Cs3GaP2 (space group C2/c) | DFT (PBE) | mean distance between the Cs site and its first-shell neighbors: 3.687 Å